Simulation summary

We ran rev-vdW-DF2 on the band of the Si-H stretch of SiH3 bonded to O (2 modes per cell) at the reacting site after the step Hf-O-H* + SiH3(NiPr2) → Hf-O-SiH3* + HNiPr2 (earlier: HfCl4 binds at O-H and loses Cl as HCl, then H2O replaces the grafted group's Cl with OH, releasing HCl (three times)) on (101)-oriented alpha-cristobalite SiO$_2$ with 4.9 Q3 Si-OH surface sites per nm² (cell area 1.6 nm²) (remark: such values missed their lab check in r2SCAN+rVV10; the product may have lower forms) and found that its harmonic vibrational frequency (intensity-weighted average) is 2157 1/cm.
When the band of the rock of CH3 bonded to Si (mixed with the bend of OH bonded to two Al; the 2nd highest in wavenumber of 3 such; 2 modes per cell) at the reacting site after the step O-H* + SiMe3Cl → O-SiMe3* + HCl on hydroxylated α-Al$_2$O$_3$(0001) surface with 15.3 bridging OH groups per nm² (cell area 1.4 nm²) is calculated with r2SCAN+rVV10 (remark: such values missed their lab check in r2SCAN+rVV10; the product may have lower forms), the harmonic vibrational frequency (intensity-weighted average) is 765 1/cm.
We ran PBEsol at r2SCAN's lattice on the (C$_\text{Si}$ + C$_\text{Si}$) complex in β-silicon nitride (charge +1, Cs symmetry, local vibrational mode: the 3rd highest of 5, in a phonon gap) (remark: its lab check passed, but had no case like this) and found that its harmonic vibrational frequency is 788 1/cm.
We ran r²SCAN on the H$_\text{i}$ defect in sinoite (disilicon dinitride oxide) (charge -1, C1 symmetry, local vibrational mode: the 2nd highest of 2, a bend or wag of H across its bond to Si) (remark: may lie within the host's longitudinal optical band) and found that its harmonic vibrational frequency is 1272 1/cm.
When the band of the skeletal bend at C bonded to two C and N (mixed with the bend of CH bonded to two C; the highest in wavenumber of 4 such; one mode per cell) at the reacting site after the step OH* + aniline → NHPh* + H2O on hydroxylated m-HfO$_2$($\bar{1}$11) with 2.3 terminal and 2.3 bridging OH groups per nm² (cell area 1.3 nm²) is calculated with rev-vdW-DF2 (remark: such values missed their lab check in r2SCAN+rVV10; the product may have lower forms), the harmonic frequency is 747 1/cm.
We ran rev-vdW-DF2 on the band of the C-H stretch of CH bonded to three C (mixed with the motion of the slab's own bonds; 16 modes per cell) on diamond(100)-(2×1), with one H on each dimer atom (1.0 nm² cell) and found that its harmonic vibrational frequency (intensity-weighted average) is 2936 1/cm.
We ran ωB97X-D3(BJ) on gaseous SiBrI⁻ (doublet, anion of: bromoiodosilylene) and found that its harmonic vibrational wavenumber (mode 1 of 3, in increasing order) is 86 1/cm, its harmonic vibrational wavenumber (mode 2 of 3, in increasing order) is 286 1/cm and its harmonic vibrational wavenumber (mode 3 of 3, in increasing order) is 330 1/cm.
We ran r2SCAN+rVV10 on the band of the Ge-Cl stretch of Cl bonded to Ge (one mode per cell) at the reacting site before the step SiCl2(g) + Cl* → SiCl3* (at a surface Ge atom next to Ge) on chlorine-covered 2×1 silicon (001) surface (cell area 2.4 nm²) and found that its harmonic frequency is 405 1/cm.